At the r2SCAN level, tetragonal NiPd2Fe [P4/mmm] (ε_biax = -1% in the (001) plane) (remark: doubtful) shows a Fermi-surface average of v_F of 3.619 10⁵ m/s.
According to HSE06, AgCuAuSn [Pmmm] (remark: doubtful) has a Fermi-surface average of v_F of 12.87 10⁵ m/s.
According to rMS-RPBEl, AgPd2Zn [P4/mmm] (started as P4/mmm) (remark: doubtful) has a Fermi-surface average of v_F of 9.279 10⁵ m/s.
According to MS2, cubic HfAuCuIn [F-43m] (at the lattice parameters of HfPdCuIn) (remark: doubtful) has a Fermi-surface average of v_F of 7.187 10⁵ m/s.
According to LDA, CdZr2Mo [P4/mmm] (remark: doubtful) has a Fermi-surface average of v_F of 3.730 10⁵ m/s.
At the PBEsol level, ZnBi2 [P-3m1] (+1.8% shear strain between [1-100] and [0001]) shows a Fermi-surface average of v_F of 7.611 10⁵ m/s and a stress in shear of 0.322 GPa.
At the r2SCAN level, hexagonal TaN [P6_3mc] (remark: doubtful) shows a Fermi-surface average of v_F of 2.507 10⁵ m/s.
At the LDA (VWN) level, trigonal Tl2Se [P-3m1] (at the lattice parameters of In2Se) (remark: doubtful) shows a Fermi-surface average of v_F of 7.448 10⁵ m/s.
At the LDA level, cubic Ti3Sn [Pm-3m] (ε_biax = -1.2% in the (110) plane) (remark: doubtful) shows a Fermi-surface average of v_F of 1.964 10⁵ m/s.
At the TPSS level, tetragonal Ni2AuZn [I4/mmm] (ε_biax = -1.5% in the (001) plane) shows a Fermi-surface average of v_F of 3.104 10⁵ m/s.
At the SCAN+rVV10 level, rhombohedral Hf2GaC [R3m] (at p = 6 GPa) shows a Fermi-surface average of v_F of 6.305 10⁵ m/s.
According to LDA, cubic In2Ge [Fm-3m] has a Fermi-surface average of v_F of 8.644 10⁵ m/s.
According to LDA, cubic S [Pm-3m] (remark: doubtful) has a Fermi-surface average of v_F of 15.19 10⁵ m/s.
At the PBEsol level, tetragonal TiMoRu2 [P4/mmm] (ε_biax = -1.6% in the (100) plane) shows a Fermi-surface average of v_F of 4.217 10⁵ m/s, a strain energy E_s of 11.14 meV/atom and an average in-plane normal stress (+ tensile, − compressive) of -7.673 GPa.
At the LDA level, B19 VPt [Pmma] (+3.6% uniaxial strain along [100]) shows a Fermi-surface average of v_F of 3.015 10⁵ m/s, a strain energy E_s of 21.64 meV/atom and a uniaxial tensile stress (negative in compression) of 13.58 GPa.
According to PBEsol, tetragonal Ag2CuIn [P4/mmm] (remark: doubtful) has a Fermi-surface average of v_F of 11.84 10⁵ m/s.
At the r2SCAN level, cubic ScBi [Pm-3m] (remark: doubtful) shows a Fermi-surface average of v_F of 2.875 10⁵ m/s.
According to r²SCAN-L, L12 VPd3 (ε_biax = -1% in the (001) plane) (remark: doubtful) has a Fermi-surface average of v_F of 2.495 10⁵ m/s.
According to LDA, VPt3 [Pm-3m] (at 1.5 GPa) (remark: doubtful) has a Fermi-surface average of v_F of 2.487 10⁵ m/s.
According to PBEsol, monoclinic BiP [C2/m] (at p = 0.5 GPa) (remark: doubtful) has a Fermi-surface average of v_F of 8.090 10⁵ m/s.
At the r2SCAN level, tetragonal WCo2Ni [P4/mmm] (uniaxial strain ε = +1.2% along [001]) shows a Fermi-surface average of v_F of 2.501 10⁵ m/s, a strain energy E_s of 1.352 meV/atom and a uniaxial tensile stress (negative in compression) of 3.210 GPa.
According to LDA, orthorhombic PdNiAuIn [Pmmm] (remark: doubtful) has a Fermi-surface average of v_F of 4.208 10⁵ m/s.
According to r2SCAN, tetragonal InBi [P4/mmm] (at p = 4 GPa) (remark: doubtful) has a Fermi-surface average of v_F of 9.418 10⁵ m/s.
According to LDA, trigonal MgSe2 [P-3m1] has a Fermi-surface average of v_F of 4.117 10⁵ m/s and a total-energy difference E − E_Pa-3 of 406.1 meV/atom.